baddeleyite-type hafnium(IV) oxide, complex of a carbon atom occupying an oxygen lattice site and an oxygen vacancy (C(O)–V(O)), at O sites with 4 Hf neighbors (average 2.20 Å) and 3 Hf neighbors (average 2.08 Å), spin moment 1 μB in the +3 charge state and 0 μB in the +2 charge state, with the +3 charge state in a metastable structure by HISS (remark: it has rearranged away from the named sites; one charge is never the lowest (negative U); such barriers missed their lab check, and real ones can be far lower) => Eb,n (classical, CC diagram, q = +3 before capture) 2.02 eV, Eb (Marcus), electron capture, q = +3 1.81 eV
amorphous phase of In-Ga-Zn-O with 1:1:2 cation stoichiometry, O atom (bonded to 3 In and 1 Zn; 2.66 Å from the defect) at interstitial H (charge +1; as a hydroxyl; nearest metals Zn at 2.4 Å, In at 2.6 Å, In at 2.7 Å, Zn at 2.9 Å and Zn at 3.0 Å) by HSE06 on r2SCAN geometries (remark: such values missed their lab check; a learned potential made the glass) => ¹⁷O quadrupole coupling constant (C_Q) 2.55 MHz
Si0.5Ge0.5(100)-(2×1), with one H on each dimer atom, Si atom (in C4H13N2Si; bonded to H and 2 N, and to Si of the surface) of the adsorbed product of the step Si-H* + SiH(NMe2)3 → Si-SiH(NMe2)2* + HNMe2, coverage 0.82 per nm² by r2SCAN ΔSCF on r2SCAN+rVV10 geometries (remark: its lab check passed, but had no case like this; one random arrangement of the alloy; the product may have lower forms) => Si 2p3/2 binding energy (referenced to the vacuum level of the adsorbate-free surface, calibrated to one measured line) 104.94 eV, EB(Si 2p3/2) − EB(substrate Si 2p3/2) 0.99 eV, initial-state contribution to the Si 2p3/2 core-level shift relative to the substrate peak -0.18 eV, Si 2p3/2 XPS shift due to final-state effects, measured from the substrate's own peak 1.17 eV
S_Al substitutional defect at the Σ3 (112)/[1-10] symmetric tilt GB in L1₂ Al3Sc, segregant areal density 0.61 nm^-2 by r²SCAN => d_min(S-Sc) 2.61 Å, d_min(S-Al) 2.72 Å, Q_Bader of solute S -1.56 e, Δδn (normal expansion, relative to clean GB) -0.01 Å
hexagonal lanthanum sesquioxide, complex of a hafnium atom occupying a lanthanum lattice site and an oxygen vacancy (Hf(La)–V(O)), charge -3, spin 1, on the O site with 4 La at a mean 2.39 Å, about Cs symmetry, nucleus: La with 6 O at 2.38 to 3.01 Å, with the most spin by HSE (remark: hardly checked against measurements for such a metal; the ground state is unsure; the orbital term is left out, and may be large; the isotropic part lacks core polarization) => eigenvalue of the ¹³⁹La hyperfine interaction tensor with the smallest absolute value 43.6 MHz, intermediate-magnitude principal value of the ¹³⁹La hyperfine tensor 56.1 MHz, principal ¹³⁹La hyperfine coupling of largest magnitude 65.2 MHz
amorphous In-Ga mixed oxide with a molar In-to-Ga ratio of 1:2, O atom (bonded to 1 In and 2 Ga; 3.99 Å from the defect) at an O vacancy (charge +2; the missing O was bonded to 3 Ga; nearest metals Ga at 1.9 Å, Ga at 2.1 Å, Ga at 2.4 Å, Ga at 3.1 Å and In at 3.3 Å) by HSE06 on r2SCAN geometries (remark: such values missed their lab check; a learned potential made the glass) => ¹⁷O quadrupole coupling constant (C_Q) 5.19 MHz
amorphous Ga-Zn oxide (Ga:Zn = 1:1), Ga atom (neighbours O at 1.82, 1.84, 1.85 and 1.86 Å; nearest metal Ga at 2.80 Å; 2.42 Å from the defect) at interstitial H (charge +1; as a hydroxyl; nearest metals Ga at 2.4 Å, Zn at 2.6 Å, Ga at 2.7 Å, Zn at 2.9 Å and Ga at 3.1 Å) by r²SCAN (remark: such values missed their lab check; a learned potential made the glass) => nuclear quadrupole coupling constant C_Q of ⁷¹Ga -9.5 MHz, asymmetry ηQ of the quadrupole coupling tensor 0.48
N_O substitutional defect near the SiO2/GaN interface, polar-face model, 6.0 Å from the N-face GaN (000-1) interface (interface 2) into the amorphous SiO2, bonded to 2 Si by TASK (remark: one site in one model; includes a wider rearrangement of the stack; not converged with the cell's size; the same calculation in HSE06 missed its lab check) => disproportionation energy U_eff for 2 D^q → D^(q+1) + D^(q−1), q = +2 0.81 eV, disproportionation energy U_eff for 2 D^q → D^(q+1) + D^(q−1), q = +1 -0.94 eV
CH3CH2OH* decomposition to CH3CHOH* + H* over Rh(111) in the presence of coadsorbed ethylcyclopentadienyl (EtCp) at 1.9 nm⁻², slab cell with a surface area of 1.57 nm² by RPBE//rev-vdW-DF2 (remark: the reactant is unbound in this method, so this means little) => Ea from the adsorbed reactant 0.73 eV
hexagonal germanium(IV) oxide, vanadium atom occupying a germanium lattice site by HSE (remark: this method missed its lab check) => highest stable charge q 1 e, minimum stable charge q_min -1 e
monoclinic zirconium(IV) oxide (space group P2_1/c), lead atom occupying a zirconium lattice site (Pb(Zr)), charge -1, spin 1/2, about C1 symmetry, nucleus: O with 2 Zr at 2.03 to 2.06 Å and 1 Pb at 2.30 Å, 2.3 Å from the atom with the most spin by DD-PBE0 on HSE06 geometries (remark: this charge is never the stable one; the sign means little, as η is near 1) => ¹⁷O quadrupole coupling constant 1.05 MHz
amorphous InGaZnO4 slab, bare before O was replaced by 2 Cl at 0.9 per nm², recoil ejection of ZnCl from the surface, kick along the outward surface normal applied to ZnCl as a unit, bridging ligands included, 2 Zn-O, 1 Zn-Cl and 1 Cl-Zn surface bonds, Zn 1.37 Å beneath the topmost atom, 1.16 nm² supercell, T = 0 K by r2SCAN+rVV10 on r2SCAN geometries (remark: not checked against measurements; a learned potential made the glass) => energy to remove a neutral ZnCl fragment to infinity without any relaxation 6.96 eV
titanium diboride (space group P6/mmm), vacancy-assisted tantalum migration, substitutional on the Ti site, paired with V_Ti by PBEsol on r2SCAN geometries (remark: not checked against measurements; may not be converged with the cell's size) => vacancy–solute binding energy, positive for attraction 0.29 eV
Ca+Hf co-substituted rocksalt Al0.67Sc0.33N (cation-site fractions: 8.33% Ca, 8.33% Hf), zero external stress, random alloy modelled by one Al24Sc16Hf4Ca4N48 SQS by r2SCAN+rVV10 => effective coordination number (ECN) of Al 5.5, mean Al bond length 2.083 Å, effective coordination number (ECN) of Sc 5.8, mean Sc bond length 2.194 Å, effective coordination number (ECN) of Ca 5.8, mean Ca bond length 2.309 Å
ZnS (space group F-43m), Be on Zn's site at the intrinsic stacking fault on (111), charge 0 by HSE06 on r2SCAN geometries (remark: not checked against measurements) => segregation energy at the site closest to the fault plane (negative = bound) 0.017 eV, ΔE_seg (most favorable site near the fault, negative = segregation favored) -0.002 eV
Ag diffusion along the coincidence interface of Cu(111) with Ta-terminated WC-type TaN(0001), commensurate 4:3 interface supercell, rotated 30°, TaN strained -0.6%/-0.6% by GGA-PBEsol (remark: the same calculation in r2SCAN missed its lab check; an idealized interface) => segregation energy relative to the most stable site in bulk Cu (negative = favourable) -0.03 eV